With RPBE//rev-vdW-DF2, we obtain for the reaction Ru(C2H5)Cp(CO)2* + O* → Ru(cyclo[CCHCHCHCH])(C2H5)(CO)2* + OH* on Ru(10-15) precovered with 5.9 O per nm² (1.69 nm² cell) (remark: the barrier may be far too high, as the path may not begin at the reactant's lowest pose; the layer rearranges into a higher form than its reference, and a lower one may exist; the search may have missed a lower arrangement of the layer; the clean surface's cell may differ in width) an energy of the transition state less that on the clean surface, both relative to the gas of 1.97 eV.

With optB88-vdW//rev-vdW-DF2, we obtain for the reaction MoF6* + Al* → MoF5* + AlF* on Mo(321) precovered with 5.4 Al per nm² (periodic surface cell of 1.11 square nanometres) (remark: the same calculation in rev-vdW-DF2 missed its lab check on clean surfaces' barriers; the clean surface's value is doubtful; further bonds break past the saddle) an energy of the transition state less that on the clean surface, both relative to the gas of 0.68 eV.

With optB88-vdW//rev-vdW-DF2, we obtain for the reaction Ir(C2H4)2(acac)* + O* → Ir(CH3C(O)CC(CH3)O)(C2H4)2* + OH* on Ir(211) precovered with 7.7 O per nm² (1.82 nm² cell, acac: acetylacetonate) (remark: the same calculation in rev-vdW-DF2 missed its lab check on clean surfaces' barriers; the barrier may be too high, as the path starts above the reactants' lowest state; the clean surface's cell may differ in width; it binds differently on the clean surface) an energy of the transition state less that on the clean surface, both relative to the gas of 3.08 eV.